First-principles data

compound; symmetry; case; functional; remark; result
Mo; No. 229; interstitial Ar (Ar_i), under 1 bar of Ar, if no compound forms; DFT (r2SCAN); not checked against measurements; "log10 of the solubility in Ar atoms per host atom (100 °C) -180.9; log10 of the solubility in Ar atoms per host atom (400 °C) -103.2; log10 of the solubility in Ar atoms per host atom (800 °C) -67.2"
α-quartz O2Si; No. 154; Fe dopant on a Si site (Fe_Si), charge 0, spin 2, about C2 symmetry, nucleus: Si with 4 O at 1.61 to 1.62 Å, 3.13 Å from the atom with the most spin, mean of 2 alike; DD-PBE0 on HSE06 geometries; -; net spin on the atom (in its Voronoi cell) 0.010 electrons
low-density amorphous structure of InGaZnO4 at 5.53 grams per cubic centimetre; -; O atom (bonded to 1 In, 1 Ga and 2 Zn at 1.84 to 2.15 Å), defect-free, quenched sample 3; r2SCAN with semicore states; "such values missed their lab check; a learned potential made the glass; the sign means little, as η is near 1"; quadrupole coupling C_Q of ¹⁷O 2.65 MHz
Pca2₁ HfO2; -; (011) film at +1% biaxial strain; r2SCAN+rVV10; -; "density 10.436 g/cm³; effective polar phonon frequency 301 cm-1"
Rh_3 cluster on bare TaN(100) with a distorted cubic structure of the substrate; -; lowest form found, unreacted with the surface; DFT-PBEsol; "the same calculation in r2SCAN+rVV10 missed its lab check; a soft, vacancy-free slab, unlike the real crystal"; "binding energy per atom against isolated adatoms (positive if bound) 0.30 eV; energy to detach one atom as an isolated adatom 0.50 eV; energy per atom relative to the bulk metal 1.14 eV; binding energy per atom against free atoms (positive if bound) 5.54 eV"
gaseous MoF4Cl; -; name: chlorotetrafluoromolybdenum; PBE0-D3(BJ)//ωB97X-D3(BJ); not checked against measurements; "vertical ionization energy 10.09 eV; adiabatic ionization energy 9.76 eV; vertical electron affinity 2.60 eV; adiabatic electron affinity 3.50 eV; anion vertical detachment energy 4.04 eV"
gas-phase dissociation Rh(C4H6) → Rh + 1,3-C4H6; -; ligand: butadiene; B2GP-PLYP-D3(BJ)//ωB97X-D3(BJ); "not checked against measurements; a ground state's spin is unsure; an atom's spin-orbit lowering may be too small"; bond dissociation energy at 0 K 2.17 eV
Sn cluster with 4 atoms on Ru(0001); -; lowest form found, unreacted with the surface; RPBE; the same calculation in r2SCAN+rVV10 missed its lab check; "binding energy per atom against isolated adatoms (positive if bound) 0.13 eV; energy to detach one atom as an isolated adatom 0.15 eV; binding energy per atom against free atoms (positive if bound) 4.00 eV; energy to split into adsorbed clusters of 2 and 2 atoms 0.24 eV"
AlN (wurtzite), In content 12.5% and Y content 12.5% of cation sites; -; stress-free, one quasi-random Al36In6Y6N48 cell, single domain; hybrid DFT (HSE06); not checked against measurements; "piezoelectric constant e33 1.70 C/m²; piezoelectric constant e31 -0.69 C/m²; piezoelectric constant e15 -0.39 C/m²; piezoelectric constant e31,f of a clamped film -1.37 C/m²"
m-phase ZrO2(010) film between TiN(001) contacts with 5.5 added oxygen atoms per square nanometer; -; "O atom (bonded to 1 Ti at 1.78 Å and 1 Zr at 2.04 Å with an angle of 149°; 2.0 Å from the defect's centre; 2.0 Å into the monoclinic ZrO2(010) from the electrode's outer plane) at a Ti vacancy (in the electrode's outer plane) in a stack"; r2SCAN ΔSCF; "atoms' shifts narrowly missed their lab check; one small model of the interface; includes a wider rearrangement of the stack; atoms move off their sites"; core-level O 1s binding-energy shift (relative to the same atom without the defect) 0.40 eV
3C-CSi; -; W dopant on a C site (W_C), charge +2, W relaxed off the site; r2SCAN + T-matrix; "not checked against measurements; the defect's scattering is probably a little low; a weak resonance can come from the cell's size"; resonant phonon-scattering frequency 3.6 THz
w-AlN:Sc with Sc at 25% of cation sites; -; (0001) film at 0% biaxial strain, one quasi-random Al36Sc12N48 cell; DFT-PBEsol; the same calculation in r2SCAN+rVV10 missed its lab check; electromechanical coupling kt² 18.1 %
rock-salt MgO; -; B dopant on a Mg site neighboring a missing O atom (B_Mg–v_O), in its lowest form at each charge; DD-r2SCAN; not checked against measurements; "transition level above valence band (+2/+1) 4.99 eV; pressure coefficient of the transition level's height above the valence band (+2/+1) -14 meV/GPa; pressure coefficient of the transition level's depth below the conduction band (+2/+1) 78 meV/GPa"
hydroxyl-terminated α-Al2O3(0001) at a bridging OH coverage of 15.3 nm⁻²; -; "F atom (bonded to Ge; accepting an H bond from O; one of 4 alike) of intact adsorbed GeF4, coverage 0.73 per nm²"; HSE06 ΔSCF on r2SCAN+rVV10 geometries; not checked against measurements; core-level F 1s binding-energy shift (relative to F bonded to Ge in gaseous GeF4) -3.90 eV
otherwise H-saturated Si(110) surface; -; gain peak (mostly the Si-H stretch of SiH bonded to three Si) in the infrared difference spectrum (after less before, reacting groups only, field normal to the surface, 20 cm-1 line width) of the step SiHCl3(g) → SiCl3* + H* (at two bonded surface atoms (bare Si and bare Si)), 1.3 nm² cell; r2SCAN+rVV10; the product may have lower forms; harmonic wavenumber 2180 cm-1
free pair of neutral germanium and barium atoms; -; lowest electronic state found, relative to the separate atoms; scalar-relativistic PBE0; not checked against measurements; "interaction energy (1.3 Å apart) 62.70 eV; interaction energy (1.4 Å apart) 42.51 eV; interaction energy (1.5 Å apart) 28.59 eV; interaction energy (1.6 Å apart) 19.00 eV; interaction energy (1.8 Å apart) 7.883 eV; interaction energy (2 Å apart) 2.683 eV"
amorphous In-Zn-O with In:Zn = 1:2; -; "Zn atom (neighbours O at 1.91, 1.94 and 1.94 Å; nearest metal In at 2.99 Å; 2.21 Å from the defect) at an O vacancy (charge +1; the missing O was bonded to 2 In and 2 Zn; nearest metals In at 1.7 Å, Zn at 2.2 Å, Zn at 2.5 Å, In at 2.6 Å and Zn at 2.9 Å)"; LAK on r2SCAN geometries; "a learned potential made the glass; it may ionize in a larger cell; this form is never the stable one in HSE06"; "net s spin on the atom (in its PAW sphere) 0.011 electrons; net p spin on the atom (in its PAW sphere) 0.027 electrons; net d spin on the atom (in its PAW sphere) 0.017 electrons"
RP-phase Sr4Ti3O10 co-doped with 2 La at the Sr site and 2 Al at the Ti site per 2 f.u.; -; lowest arrangement found, stress-free, space group P1, the ideal Ruddlesden-Popper cell's axes a ≤ b, single domain at 0 K and fixed strain; DFT-PBEsol; "the same calculation in r2SCAN+rVV10 missed its lab check; functionals disagree on whether it's polar; the cell is polar, so this may be a frozen ferroelectric's response"; "mean static permittivity 45.8; static permittivity along a 56.2; static permittivity along b 56.3; static permittivity along c 25.0"
[Co(C2O4)(OH)(H2O)3]⁻ anion in water; -; "octahedral, quartet, ligand bound by 2 carboxyl O; ligand, in any protonation state: oxalate"; B3LYP-D4/C-PCM with 12 explicit outer waters; -; "mean bond length from Co to the ligand's carboxyl O 2.123 Å; mean bond length from Co to hydroxide 2.012 Å; mean bond length from Co to water 2.190 Å; number of hydrogen bonds donated to the outer waters 6; number of hydrogen bonds accepted from the outer waters 8"
Pt(111) surface carrying 30.0 adsorbed hydrogen atoms per nm², with no termination before adsorption; -; 0.80 nm² cell; r2SCAN+rVV10; "a rebuilt layer, which a real surface needn't reach; r2SCAN+rVV10's magnetism here may be an artefact"; "mean Bader charge (added H bonded to 1 Pt) 0.00 e; mean H-Pt bond length (added H bonded to 1 Pt) 1.556 Å"
isolated slab with 6 metal-atom layers built from bulk ferroelectric Pca21 Hf0.5Zr0.5O2 in the (100) orientation; -; polar axis c, Hf and Zr in alternate planes, 1×2 cell, bare, doped with 2 Y for Hf and 1 O vacancy per 51 Å² cell, dopants in the middle layers; r2SCAN on r2SCAN+rVV10 geometries; "not checked against measurements; the doped film is only metastable; its sign can depend on which middle layer the dopants took"; change on doping in the vacuum-level step (face with the higher vacuum level before doping minus face with the lower vacuum level before doping) -0.44 eV
Sc_Ir in Ir(111) (site depth 4.4 Å); -; -; RPBE on rescaled rev-vdW-DF2 geometries; the same calculation in rev-vdW-DF2 missed its lab check on pure metals; substitution energy (Sc taken from solid Sc, Ir returned to solid Ir) -1.91 eV
a free-standing (001) film of 6 cation layers cut from polar orthorhombic (Pca21) ZrO2; -; polar axis c, with 2 H2O taken up on each face per 27 Å² cell, faces named by its polarization as cut; HSE06 on r2SCAN+rVV10 geometries; "not checked against measurements; the film left that phase as it relaxed, and what it became depends on the search"; "excess energy per surface area (mean of both faces, relative to the crystal and free H2O at 0 K) -0.165 J/m²; energy relative to the bulk monoclinic (P21/c) phase and free H2O at 0 K 17.0 meV per cation"
CHNH2 on Al/Co-terminated CoAl(110); -; -; rev-vdW-DF2; some starts fell apart, so it may be short-lived; "shortest bond from adsorbate C to surface Co 1.90 Å; shortest bond from adsorbate C to surface Al 2.23 Å; shortest bond from adsorbate N to surface Co 2.00 Å; C-H bond length within the adsorbate 1.12 Å; C-N bond length within the adsorbate 1.44 Å; longest N-H bond length within the adsorbate 1.03 Å"
oxygen vacancy near the interface of (0001)-oriented Al0.25Ga0.75N with Al2O3; -; 3.6 Å into the amorphous Al2O3 from interface 1, the Ga face, (0001), of Al0.25Ga0.75N against Al2O3, at a site bonded to 3 Al; hybrid DFT (HSE06); "one site in one model; a metastable level; includes a wider rearrangement of the stack; not converged with the cell's size; a lower structure may be missing; this method missed its lab check"; "transition level above valence band of Al0.25Ga0.75N (+2/+1) 3.09 eV; transition level below conduction band of Al0.25Ga0.75N (+2/+1) 0.62 eV; transition level above valence band of amorphous Al2O3 (+2/+1) 3.60 eV; transition level below conduction band of amorphous Al2O3 (+2/+1) 1.84 eV"
wurtzite Al0.67Sc0.33N with B on 16.7% of the cation sites; -; (0001) film at +2% biaxial strain, one quasi-random Al24Sc16B8N48 cell; DFT (LDA); not checked against measurements; "lattice constant a 3.263 Å; lattice constant c 4.656 Å"
a free-standing (101) film of 4 cation layers cut from anatase (I41/amd) TiO2; -; bare; HSE06 on r2SCAN+rVV10 geometries; "not checked against measurements; the k-mesh can miss a band edge"; electron affinity (from the bulk band edge, mean of both faces) 4.81 eV
surface reaction cyclo[CCCHCHCH]* → CCHCHCHC* over the Al/Rh-terminated (110) plane of RhAl; -; -; rev-vdW-DF2; -; "C-C distance in the transition state (breaking bond) 1.95 Å; magnitude of the transition state's imaginary frequency (rigid slab) 78 cm-1; net Bader charge on the adsorbate in the transition state -1.14 e; zero-point correction to the forward barrier -0.05 eV"
alpha-GeSe; Pnma; Zn on Ge's site; r2SCAN+rVV10 with HSE06 band edges; a charge may not be stable; "transition level above valence band (0/-2) 1.16 eV; transition level below conduction band (0/-2) 0.20 eV"
HfO4Zr; No. 4; interstitial As (As_i), an ordered alloy; r2SCAN with HSE06 band edges; "a lower state may be missing; the guest may have taken a host atom's site"; lowest stable charge -3 e
the aqueous conversion of [In(C6H4O2)(OH)(H2O)3] (octahedral, singlet, ligand bound by 2 phenolic O) to [In(C6H4O2)(OH)(H2O)2] (trigonal bipyramidal, singlet, ligand bound by 2 phenolic O); -; "balanced by liquid water; ligand, in any protonation state: catecholate"; PBE0-D3(BJ)/SMD//B3LYP-D4 with no outer waters; not checked against measurements; standard Gibbs energy change at 25 °C 10.1 kJ/mol
amorphous In-Zn-O with In:Zn = 1:3; -; "O atom (neighbours Zn at 1.93 Å (which has 4 O), Zn at 2.03 Å (4 O), Zn at 2.11 Å (4 O), In at 2.15 Å (5 O); 2.37 Å from the defect) at an O vacancy holding one H (charge -1; as H on metal; the missing O was bonded to 1 In and 3 Zn; nearest metals Zn at 1.5 Å, Zn at 2.0 Å, Zn at 2.1 Å, In at 2.1 Å and In at 3.5 Å)"; DFT (r2SCAN); "such values missed their lab check; a learned potential made the glass; it may ionize in a larger cell; metals trap two of the electrons, and in HSE06 such forms are almost never as stable as charge +1; the sign means little, as η is near 1"; "quadrupole coupling C_Q of ¹⁷O 2.75 MHz; field-gradient asymmetry η 0.95"